DFT results

- an O vacancy in amorphous In-Zn oxide (In:Zn = 1:3), mean over sites: HISS + transition-state theory with r²SCAN prefactors (remark: a learned potential made the glass; not checked against measurements) common logarithm of the vacancy jump frequency in s⁻¹ over the lowest barrier, charge state +2, at 100 °C 4.3, common logarithm of the vacancy jump frequency in s⁻¹ over the lowest barrier, charge state +2, at 250 °C 6.8
- gas-phase Rh(C2H4)2(acac) + H2S oxidative addition yielding RhH(C2H4)2(acac)(SH), acac: acetylacetonate: transition-state theory with Eckart tunneling on ωB97M-V//ωB97X-D3(BJ) (remark: this method missed its lab check on rates; may be far slower at low pressure) log10 of the high-pressure-limit rate constant (cm³ molecule⁻¹ s⁻¹) at 100 °C -22.7, log10 of the high-pressure-limit rate constant (cm³ molecule⁻¹ s⁻¹) at 200 °C -20.6, log10 of the high-pressure-limit rate constant (cm³ molecule⁻¹ s⁻¹) at 300 °C -19.3, log10 of the high-pressure-limit rate constant (cm³ molecule⁻¹ s⁻¹) at 400 °C -18.2
- gas-phase reaction Co(OAc)3 → Co(OAc)2 + OAc: a collision-limit estimate on r²SCAN-D4//PBE0-D3(BJ) (remark: not checked against measurements) upper-bound log10 k(p→∞) at 400 °C, with k in s⁻¹ 1.3
- vacant O site near the amorphous SiO2/monolayer MoS2 interface, 2.5 Å into the amorphous SiO2 from interface 1, total charge 0, reaction: Si-Si + HCl → Si-Cl + H-Si: r²SCAN+rVV10 (remark: one path at one site in one model; only H's modes are counted; not checked against measurements) change in forward barrier height due to zero-point energy, for hydrogen -0.081 eV, change in forward barrier height due to zero-point energy, deuterated -0.058 eV, ΔZPE of the reverse barrier with hydrogen -0.102 eV, ΔZPE of the reverse barrier with deuterium -0.072 eV, ZPE correction to the reaction energy (H) 0.021 eV, ΔE_ZPE (reaction, D) 0.015 eV
- Cl occupying the oxygen site in a-Ga2O3, at the oxygen site whose three bonds to gallium measured 1.90, 1.90 and 1.98 Å before defect formation: r2SCAN (remark: a learned potential made the glass; not checked against measurements; one site in one model) Fermi level, counted upwards from the conduction band minimum, at which the ion takes two electrons and parts into a neutral O vacancy and a distant ion (charge +1) 0.05 eV
- H-saturated diamond(111) with every topmost C atom capped by one H, etch step (*C)2CH2 → the surface without it + CH2(g) (CH2 leaving; once the site has reacted with 1 H2), simulation box with 0.88 nm² in-plane area: RPBE//r²SCAN+rVV10 (remark: r2SCAN+rVV10 missed its lab check on desorption) ΔE_rxn (to separated products) 3.14 eV
- Si(100)-(2×1), with one Cl on each dimer atom, etch step (*Si)2(*SiCl)SiCl + Cl(g) → Si-Cl-Si, with the radical bridging the two atoms whose bond has parted (Cl• breaking the Si-Si dimer bond; doped with As; As in place of a subsurface Si, two bonds from the site), 1.18 nm² cell: rev-vdW-DF2//r²SCAN+rVV10 (remark: not checked against measurements; a state is metallic, and so sensitive to the k-mesh; for very heavy doping, and the dopant's effect is uncertain by about 0.1 eV; without the halogen atom's spin-orbit coupling) relative energy of the product (separated reactants = 0) -1.45 eV
- NiCp(NO) adsorbed on Ni/Si-terminated NiSi(111) precovered with 1.9 (Cp) per nm², slab area 1.54 × 10⁻¹⁴ cm² per cell: rev-vdW-DF2 (remark: this method missed its lab check on clean surfaces) E_ads (negative if bound) -2.62 eV
- α-cristobalite SiO2(101) with 4.9 single silanols per nm², reaction O-W(NtBu)2(NMe2)* + H2 → O-WH(NtBu)2* + HNMe2 (co-reactant's ligand exchange; following O-H* + W(NtBu)2(NMe2)2 → O-W(NtBu)2(NMe2)* + HNMe2; the grafted W is bonded to one O of the surface), 1.63 nm² cell: r²SCAN+rVV10 ΔZPE‡ relative to the adsorbed pre-reaction complex 0.07 eV, ΔE_ZPE of the TS, referenced to infinitely separated reactants 0.12 eV, ΔZPE of adsorption prior to reaction 0.06 eV, zero-point vibrational energy (ZPVE) correction to the energy of reaction, from separated reactants to separated products 0.21 eV
- amorphous indium zinc oxide with an atomic In:Zn ratio of 5:1, In atom (bonded to 5 O; to 6 O without the defect; 2.52 Å from the defect) at an O vacancy (charge +2; the missing O was bonded to 3 In and 1 Zn; nearest metals Zn at 2.1 Å, In at 2.4 Å, In at 2.5 Å, In at 2.6 Å and In at 3.1 Å): HSE06 on r²SCAN geometries (remark: such values missed their lab check, which had only other elements; a learned potential made the glass) QCC C_Q for In-115 260 MHz
- chlorine-modified monoclinic ZrO2(-111) (formerly bare, O substituted by 2 Cl, 0.8 per nm²), recoil ejection of Cl from the surface, T = 0 K, cell area A = 1.33 nm², outward recoil ⊥ surface, Cl bound to 2 substrate Zr atoms, height −0.16 Å relative to the topmost atom: PBEsol on r²SCAN geometries (remark: not checked against measurements) single-point removal energy of neutral Cl with no geometry optimization 5.61 eV
- amorphous indium zinc oxide with an atomic In:Zn ratio of 2:1, O atom (bonded to 1 In and 3 Zn; 2.84 Å from the defect) at interstitial H (charge -1; as a hydroxyl; nearest metals In at 2.4 Å, In at 2.7 Å, In at 2.7 Å, In at 2.8 Å and Zn at 2.8 Å): LAK on r²SCAN geometries (remark: such values missed their lab check; a learned potential made the glass; the structure isn't a minimum in HSE06; it may ionize in a larger cell; metals trap two of the electrons, and in HSE06 such forms are almost never as stable as charge +1) C_Q(¹⁷O) -1.80 MHz
- (2×2)-O/Ir(111), 0.25 ML in fcc hollow sites, band of the wag of CH2 bonded to C and Ir (one mode per cell) at the reacting site after the step Pt(MeCp)Me3 → C9H15Pt* + H* (Pt(MeCp)Me3 dissociates at a C-H bond of the ring's methyl), computational cell 1.0 nm² in area: r²SCAN+rVV10 (remark: not checked against measurements; the product may have lower forms) absolute IR intensity A per cell (E-field perpendicular to the surface) 0.2 km/mol
- cubic O3Y2, silicon-aluminum pair (Si_Y–Al_Y), lowest formation energy configuration for each q: r2SCAN (remark: not checked against measurements) relaxation volume (charge state -1, electron reservoir at the VBM) -8.6 Å3, relaxation volume of the defect with charge -1, electron chemical potential at the CBM -13.0 Å3, minimum dE_f/dε over defect orientations for biaxial tensile strain in the (001) plane, q = -1, E_F at the VBM 43 meV/%, largest (most positive) strain derivative of the formation energy among defect orientations, (001) biaxial tension, charge state -1, Fermi level at the valence band maximum 104 meV/%, lowest slope of formation energy vs. tensile strain among defect orientations, uniaxial stress along [110], charge -1, Fermi level at the valence band maximum 3 meV/%, maximum strain derivative of the defect formation energy over orientations, uniaxial tension along [110], charge state -1, Fermi level at the VBM 70 meV/%
- W(CO)6 adsorbed on hydroxylated monoclinic HfO2(001), with 7.6 bridging OH per nm², coverage 0.95 per nm², intact: r²SCAN+rVV10 total Bader charge summed over the adsorbate atoms, net of nuclear charge -0.03 e, shift in the local vacuum level above the surface upon adsorption -0.15 eV
- gas-phase conversion of WF6 to WBrF5 via protonolysis by HBr with release of HF: transition-state theory with Eckart tunneling on ωB97M-V//ωB97X-D3(BJ) (remark: this method missed its lab check on rates; part of the path wasn't followed, so the barrier may be higher) log10 of the high-pressure-limit rate constant (cm³ molecule⁻¹ s⁻¹) at 100 °C -28.8, log10 of the high-pressure-limit rate constant (cm³ molecule⁻¹ s⁻¹) at 200 °C -25.4, log10 of the high-pressure-limit rate constant (cm³ molecule⁻¹ s⁻¹) at 300 °C -23.1, log10 of the high-pressure-limit rate constant (cm³ molecule⁻¹ s⁻¹) at 400 °C -21.5